Compound & Symmetry & System & Theory & Remark & Calculated band gap E$_{g}$ [eV] & experiment \\
\hline
NaLiSe2 & P3m1 & - & HSEsol & - & 1.17 & - \\
ZrO$_{2}$ & Pbcn & applied [100]–[001] shear of +2.25% & DFT-PBE & - & 3.70 & unstrained ZrO2 (phase not stated): band gap 5.8 eV (indirect) \\
ZnSnTe$_{2}$ & - & 2D slab & PBE0@PBE & - & 2.41 & - \\
TiSrO$_{3}$ & R3m & - & DFT-PBEsol & - & 1.90 & TiSrO3 (perovskite): band gap 3.2 eV (n-type anode, band-gap light photon energy) \\
GaNbO4 & Cmmm & +1.5% biaxial strain in the (001) plane & DFT-PBE & - & 1.56 & - \\
CrBr2 & C2/m & - & DFT-HSE06 & not the ground state & 2.60 & - \\
Fe$_{2}$BiSbO$_{6}$ & Cm & -2% equibiaxial strain in (100) & PW91 & - & 0.00 & - \\
SnSi$_{3}$ & P$\bar{4}$m2 & ε_[110] = +0.75%, uniaxial & GW (G0W0@PBE) & - & 0.59 & - \\
InSbTe2Se & - & sheet & DFT-PBEsol & - & 0.23 & - \\
cubic SnBaO$_{3}$ & - & [110] axis strained by +1.5%, remaining dimensions unchanged & PBE+rVV10L & - & 0.27 & unstrained SnBaO3 (perovskite, Pm-3m): band gap 3.1 eV \\
NbTaSc$_{2}$O$_{8}$ & P2 & ε_[100] = +2.4%, uniaxial & TPSS & - & 3.75 & - \\
CuSbTe$_{2}$ & R$\bar{3}$m & - & LDA (VWN) & - & 0.00 & - \\
CaH$_{2}$O$_{2}$ & - & 2D slab, +1.5% equibiaxial in-plane strain & HSE06@PBE & - & 5.35 & - \\
Au$_{2}$Mn & I4/mmm & +3% equibiaxial strain in (001) & revPBE & - & 0.00 & - \\
NaSbF$_{6}$ & Fm$\bar{3}$m & ε_[110] = +0.8%, uniaxial & PBE0@PBE & - & 8.21 & - \\
CoZrP & P$\bar{6}$2m & - & PW91 & - & 0.00 & - \\